DFT results

K2As2P [Fmmm] by r2SCAN+rVV10 => ΔHf -0.52 eV per atom
anhydrite (CaSO4) by r2SCAN => ε∞ 2.59, frequency of the lowest-lying optic mode at the zone centre 60 1/cm, max. Gamma-point phonon frequency (incl. LO/TO splitting) 1250 1/cm, mean wavenumber of the polar vibrational modes 230 1/cm [experimental value: electronic permittivity = 2.5 (anhydrite, polycrystal, at optical frequencies)]
TaW2 [I4/mmm] by r2SCAN => theoretical density 18.43 g/cm^3, energy relative to competing phases -8 meV per atom, E_coh per atom 8.08 eV per atom, total density of states (TDOS) at EF 0.38 per eV per atom
Ni20Zn3B6 [Fm-3m] by r2SCAN => total magnetic moment per atom 0.00 μ_B/atom
TlPbCuAs2S5 [P-1] by r2SCANh => theoretical minimum vertical gap between the valence and conduction bands 2.21 eV, theoretical band gap in the presence of spin-orbit coupling 1.96 eV, theoretical density 5.39 g/cm^3, energy relative to competing phases 9 meV per atom [experimental value: density = 5.71 g/cm³ (wallisite, calculated from X-ray cell)]
Ag2HgGeTe4 [I-4] by r2SCAN+rVV10 => shear modulus 14 GPa, elastic modulus (E) 37 GPa
Ba3Lu4O9 [R3] by r2SCAN+rVV10 => ΔHf -3.55 eV per atom
PaPt2Al [Fm-3m] by r2SCAN => total magnetic moment per atom 0.00 μ_B/atom
Hf2ZrSnN [Cmcm] by Ziman's formula (on r2SCAN's electron-phonon coupling, with PBEsol's spin-orbit correction) => r2SCAN phonon-limited temperature coefficient of resistivity α at room temperature with any correction for spin-orbit coupling 0.369 % per K
PrHg6 (102) [P4/mmm] by r2SCAN => work function φ 3.77 eV
PbVO3 [P4mm], start: r²SCAN by G₀W₀@r2SCAN => r2SCAN+G0W0 band gap 2.23 eV, minimum direct quasiparticle gap within a single spin channel (G_0W_0, r²SCAN starting point) 2.41 eV, splitting between majority- and minority-spin conduction band minima in r²SCAN-based G0W0 0.00 eV, exchange splitting of the valence band maximum from G₀W₀ on top of r²SCAN 0.00 eV
CaTh4As5 (103) [Immm] by r2SCAN => surface formation energy 1.01 J m⁻²